Calculated properties

formula, symmetry, case, functional, remark, EA [eV]
Li2Na2TeSe, "R3m, #160", "(11-20) surface plane, 11.8 Å slab", HSE06@PBE, -, 2.10
Zn2SSe, P3m1, "(11-20) surface, 5.9 Å film", RPBE, -, 3.44
Te5Se, "C2, #5", "(100) surface plane, 17.6 Å slab", PBEsol, -, 4.54
BiSbSeTe2, "R3m, #160", "2D form, layer count 2", PBE0@PBE, doubtful, 4.14